Computed values

Formula; Symmetry; Case; Theory; Remark; Result
ordered Sr2NiPt3Si3.5Ge0.5; I-42m; -; MACE-MPA-0 (machine-learned potential); -; "transverse sound velocity vt of the polycrystalline aggregate 2.087 km s⁻¹; θD from the mean sound velocity 264.3 K"
ZrSn4S10; -; P substituting for S (site 2 of 5) in a sheet, 1 in 20; HISS; doubtful; ionisation energy 7.11 eV
ordered SrMg0.5Zn0.5; -; (110)-cut slab, about 8 Å thick, with Tl for the outermost Mg; HSE06; -; calculated energy band gap 0.00 eV
HfNbV2C4; R3m; Mn substituting for V (site 1 of 4), 25% Mn; r²SCAN; -; "mean density of states in a window of roughly ±0.4 eV centred on EF 0.372 states/eV per atom; spin polarization near the Fermi level -9.68 %; maximum local spin moment 2.552 μB"
AlNiPdHf; P6_3mc; -; GAM; -; calculated energy band gap 0.00 eV
CrLiS2; C2/m; neutral antisite chromium on the lithium sublattice (CrLi), 32-atom cell; r²SCAN; -; "total spin moment ms of the cell 5 μB; maximum local spin moment 3.501 μB"
Ta2WMn; Fm-3m; -; PET-OMat-S (machine-learned potential); -; average volume per atom 15.8 A^3/atom
Y6GeP2Se3; P-1; neutral selenium vacancy (VSe) (site 1 of 2), 36-atom cell; HSE06; -; mean density of states in a window of roughly ±0.4 eV centred on EF 0.265 states/eV per atom